Calculated properties

1. H₂O₂-mediated oxidation of the silicon model compound Si(SiH₃)₃–H at the Si–H bond in aqueous solution, one-step oxidation at an etchant concentration of 1 mol/L, without further explicit waters: DLPNO-CCSD(T)/CBS//B3LYP-D4 plus ωB97M-V/SMD solvation (remark: this method missed its lab check; the change with temperature is unreliable; a closed shell was kept, though an open one is lower; B3LYP-D4 and ωB97M-V disagree, so the saddle may be misplaced) log10 of the Eyring rate per bond in s⁻¹ (80 °C, 1 mol/L of etchant) -8.2
2. aqueous oxidation of the Si-Si bond of SiH(OSiH3)(SiH3)-SiH3 (a cluster model of silicon's native oxide) by H2SO5, 3 additional explicit water molecules, 1 M preassociated etchant, stepwise oxidation: PBE0-D3(BJ)/SMD//B3LYP-D4 (remark: this method missed its lab check; the change with temperature is unreliable) log10 of the Eyring rate per bond in s⁻¹ (80 °C, 1 mol/L of preassociated etchant) -4.0, log10 of the Eyring rate per bond in s⁻¹ (130 °C, 1 mol/L of preassociated etchant) -3.0
3. aqueous-phase oxidation of the Ge-H bond in the Ge(GeH₃)₂(OH)-H cluster model of Ge by the HO₂⁻ anion, concerted oxidation with 3 additional explicit waters, etchant concentration 1 mol L⁻¹: r2SCAN-D4/SMD//B3LYP-D4 (remark: this method missed its lab check; the change with temperature is unreliable; another saddle is lower in this method; ωB97M-V's barriers for Ge and SiGe are far above those from measured etch rates) log10 of the Eyring rate per bond in s⁻¹ (80 °C, 1 mol/L of etchant) 1.0
4. the aqueous cleavage of the Si-N bond of Si(CH3)2(NH2)-NHSiH3 (a cluster model of SiCN) by HF with H3PO4, 3 further explicit waters, etchant at 1 mol/L, its parts already together, associative path: r2SCAN-D4/SMD//B3LYP-D4 (remark: this method missed its lab check; the change with temperature is unreliable; ωB97M-V's Si-N barriers are far below those from measured etch rates) log10 of the Eyring rate per bond in s⁻¹ (80 °C, 1 mol/L of preassociated etchant) 8.0, log10 of the Eyring rate per bond in s⁻¹ (160 °C, 1 mol/L of preassociated etchant) 8.9
5. cleavage of the Al–As bond by aqueous OH⁻ in the Al(OH)₂(H₂O)-AsH₂ cluster model of AlAs, 3 additional explicit water molecules, 1 M etchant, hydrolysis: r2SCAN-D4/SMD//B3LYP-D4 (remark: this method missed its lab check; the change with temperature is unreliable; the metal has fewer neighbors than in many solids, so may react far more easily than its film; the metal may hold too few waters; ωB97M-V's barriers on metals are below measured ones) log10 of the Eyring rate per bond in s⁻¹ (80 °C, 1 mol/L of etchant) 9.8
6. the aqueous oxidation of the Ga-As bond of Ga(OH)2(H2O)-AsH2 (a cluster model of GaAs) by H2O2, 3 further explicit waters, etchant at 1 mol/L, multistep oxidation: LC-ωPBE-D3(BJ)/SMD//B3LYP-D4 (remark: this method missed its lab check; B3LYP-D4 and ωB97M-V disagree, so the saddle may be misplaced; the metal has fewer neighbors than in many solids, so may react far more easily than its film; the metal may hold too few waters; ωB97M-V's barriers on metals are below measured ones) log10 of the Eyring rate per bond in s⁻¹ (25 °C, 1 mol/L of etchant) -12.4
7. the aqueous cleavage of the Ge-Si bond of Ge(SiH3)(OH)F-SiH3 (a cluster model of SiGe) by OH⁻, 3 further explicit waters, etchant at 1 mol/L, associative path: LC-ωPBE-D3(BJ)/SMD//B3LYP-D4 (remark: this method missed its lab check; the change with temperature is unreliable; ωB97M-V's barriers for Ge and SiGe are far above those from measured etch rates) log10 of the Eyring rate per bond in s⁻¹ (80 °C, 1 mol/L of etchant) -1.5
8. Si–P bond cleavage of the Si(OH)₃–PH₂ cluster (P-doped Si model) by HF₂⁻ in water, associative pathway, 3 additional explicit waters, etchant concentration 1 mol/L: ωB97M-V/C-PCM//B3LYP-D4 (remark: this method missed its lab check; the change with temperature is unreliable) log10 of the Eyring rate per bond in s⁻¹ (80 °C, 1 mol/L of etchant) 4.7
9. F⁻-mediated aqueous cleavage, with NH₄⁺, of the Si-Si bond of SiF₂-Si on a cage edge, in a ten-atom silicon cluster model capped with H mimicking a (100) face, 3 extra explicit H2O, [preassociated etchant] = 1 M, associative mechanism: r2SCAN-D4/SMD//B3LYP-D4 (remark: this method missed its lab check; the change with temperature is unreliable) log10 of the Eyring rate per bond in s⁻¹ (80 °C, 1 mol/L of preassociated etchant) 5.4
10. Si–O bond-breaking reaction in aqueous H₂PO₄⁻ etching of strained SiO₂, modeled at Si(OH)₂-O in the ring cluster Si(OH)₂O(SiH₂O), associative pathway, 3 additional explicit waters, etchant concentration 1 mol/L: ωB97M-V/C-PCM//B3LYP-D4 (remark: this method missed its lab check; the change with temperature is unreliable) log10 of the Eyring rate per bond in s⁻¹ (80 °C, 1 mol/L of etchant) 11.9, log10 of the Eyring rate per bond in s⁻¹ (160 °C, 1 mol/L of etchant) 10.3
11. the aqueous cleavage of the Si-O bond of Si(OH)2F-OSiH3 (a cluster model of SiO2) by F⁻, 6 further explicit waters, etchant at 1 mol/L, associative path: PBE0-D3(BJ)/SMD//B3LYP-D4 (remark: this method missed its lab check; the change with temperature is unreliable) log10 of the Eyring rate per bond in s⁻¹ (80 °C, 1 mol/L of etchant) 3.3
12. the aqueous cleavage of the Si-Sb bond of SiH2(OH)-SbH2 (a cluster model of antimony-doped silicon) by OH⁻ with N(CH3)4⁺, 3 further explicit waters, etchant at 1 mol/L, its parts already together, direct path with no adduct: ωB97M-V/C-PCM//B3LYP-D4 (remark: this method missed its lab check; the change with temperature is unreliable) log10 of the Eyring rate per bond in s⁻¹ (80 °C, 1 mol/L of preassociated etchant) 5.9